1. BaSrRu2O6 in Imm2: SCAN DOS near E_F (about ±0.2 eV) 0.244 states/eV per atom, spin polarisation near the Fermi level -98.58 %, maximum atom-resolved spin moment 1.367 Bohr magnetons